Computed values

[r2SCAN+rVV10] CsCuTiSeS2 (space group Pnma): ΔE_f = -1.28 eV atom⁻¹
[r2SCAN+rVV10] Ag2BeSiSe4 (space group I-4): volumetric mass density = 5.37 g/cm^3, E_hull (compound itself excluded from the hull) = 19 meV atom⁻¹, cohesive energy E_c = 3.70 eV atom⁻¹
[r2SCAN] Nb3AsS6 (space group P63/mcm), (0001) surface plane: ionisation energy = 4.52 eV
[r2SCAN] Ta12Nb12In7C12 (space group R3m): volume per atom = 15.0 Å^3/atom
[r2SCAN] VNi (space group P4/mmm): mean formation energy of a set of vacancies = 2.32 eV
[r2SCAN] CuP15 (space group P-1): volumetric mass density = 2.49 g/cm^3, cohesive energy E_c = 3.47 eV atom⁻¹
[r2SCAN] Lu2Ac3Al3O12 (space group Ia-3d): volumetric mass density = 7.67 g/cm^3, E_hull (compound itself excluded from the hull) = 52 meV atom⁻¹, cohesive energy E_c = 6.82 eV atom⁻¹
[r2SCAN+U+rVV10] B-vanadium pentoxide (space group C2/c), (100) surface plane: γ_surf = 0.64 J m-2
[r2SCAN] MgAl2SnO6 (space group R3), neutral V_O defect, O-rich: E_f = 4.62 eV
[r2SCAN+rVV10] Hg3Cd2Be5Te10 (space group C2): ε_static (point-charge screening) = 12.5
[r2SCAN+rVV10] Ru3BiSb5 (space group P21): compression modulus = 126 GPa
[r2SCAN+rVV10] Ta2MoTe2 (space group I4/mmm): magnetic moment per atom = 0.00 μB/atom
[r2SCAN] Tb2CdS4 (space group Fd-3m): ΔE_f = -1.95 eV atom⁻¹
[r2SCAN+rVV10] Th2CdZnAs2N2 (space group P2/m), (001) surface plane, against: TiO2: ionization energy (IE) calculated with a semilocal XC functional = 4.12 eV, semi-local DFT electron affinity (EA) = 3.26 eV
[r2SCAN] Zr2NbGe2 (space group P4/mbm), (211) surface plane: vacuum work function = 3.98 eV
[r2SCAN] FeRuSi2 (space group P21): G-modulus = 109 GPa, Young's modulus (Y) = 278 GPa
[r2SCAN] AlTi3N2 (space group P63/mmc): ΔE_f = -1.51 eV atom⁻¹
[r2SCAN] KNi34Zn23GaGe5 (space group Cmmm): volume per atom = 11.9 Å^3/atom
[HSE06] K2AlBrCl4 (space group Pbcm): calculated minimum vertical gap between the valence and conduction bands = 4.87 eV
[r2SCAN] Ir5Ge3 (space group I4/mcm): magnetic moment per atom = 0.00 μB/atom
[r2SCAN] Be2GaGeSiN5 (space group C2221): magnetic moment per atom = 0.00 μB/atom
[r2SCAN] KIn6As5Te2 (space group P-4m2), (001) surface plane (remark: may be polar): γ_surf = 0.62 J m-2
[r2SCAN+rVV10] RuOsTe4 (space group P2/m): compression modulus = 127 GPa
[r2SCAN] Cr2GeO6 (space group Pnma), (010) surface plane: γ_surf = 0.67 J m-2